Within PW91, Ni2Ga [P63/mmc] (remark: doubtful) is found to have a mean density of states in a window of roughly ±0.2 eV centred on EF of 0.501 states/eV per atom. Within DFT-PBEsol, β-NiZn [Pm-3m] (on the lattice of NiMn) is found to have a mean density of states in a window of roughly ±0.2 eV centred on EF of 0.589 states/eV per atom, a ⟨vF⟩ of 4.556 10⁵ m/s, a maximum site-projected spin moment of 0.000 μ_B, an intraband plasma frequency ωp (isotropic average) of 6.109 eV and a direction-averaged resistivity scaling figure of merit (ρ0λ) of 7.472 10⁻¹⁶ Ω m². Mg4CePtAg2 [R-3m, No. 166] (uniaxial [11-20] strain of -1.5%) was studied in DFT-PBE, where its mean density of states in a window of roughly ±0.2 eV centred on EF equals 1.551 states/eV per atom, its spin polarization near the Fermi level equals 63.50 % and its maximum site-projected spin moment equals 0.901 μ_B. B2 CoFe was studied in DFT-PBE (remark: doubtful), where its mean density of states in a window of roughly ±0.2 eV centred on EF equals 0.724 states/eV per atom and its ⟨vF⟩ equals 3.818 10⁵ m/s.